First-principles data

formula & space group & functional & states at the Fermi level [per eV per atom] \\
\hline
IrAgBi6 & C2/m & r²SCAN+rVV10 & 0.44 \\
ScMo$_2$B$_2$ & P4/mbm & r²SCAN & 0.34 \\
Sr4Pt2Ag & R-3m & r²SCAN & 0.60 \\
Sr$_3$Au$_4$Zn$_2$ & C2/m & r²SCAN & 0.46 \\
GdAg$_2$ & I4/mmm & r²SCAN & 0.36 \\
Sc6Ir2In & Immm & r²SCAN & 0.99 \\
Cu$_{10}$Ge$_3$ & P6$_3$ & r²SCAN & 0.21 \\
Li$_3$Pd & Fm$\bar{3}$m & r²SCAN & 0.25 \\
La2Mg3 & P4/mmm & r²SCAN & 0.71 \\
WPd$_4$Pt$_4$ & I4/mmm & r²SCAN & 0.94 \\
NbRu$_3$Al$_2$ & P4/mmm & r²SCAN & 0.34 \\
ScPdAs & Pnma & r²SCAN & 0.028 \\
MnTa$_2$S$_5$ & Cmcm & r²SCAN+rVV10 & 0.18 \\
Sr$_2$Pd$_3$PtGe$_4$ & P$\bar{4}$m2 & r²SCAN & 0.44 \\
LiCe$_2$In$_3$ & P6$_3$/mmc & r²SCAN & 0.62 \\
PtGeSe & P21/c & r²SCAN & 0.005 \\
V5Te4 & C2/m & r²SCAN & 0.024 \\
NbMn$_3$B$_2$ & P6/mmm & r²SCAN & 0.52 \\
HfTaNb$_3$ & Cmcm & r²SCAN & 1.45 \\
ThInH & Cmcm & r²SCAN & 0.30 \\
Pt2MnGa & I4/mmm & r²SCAN & 0.28 \\
Ni$_3$Pt$_2$ & R$\bar{3}$m & r²SCAN & 0.70 \\
ZnInAl & P2$_1$/m & r²SCAN & 0.31 \\
CoRhTe$_4$ & P2$_1$/c & r²SCAN & 0.18 \\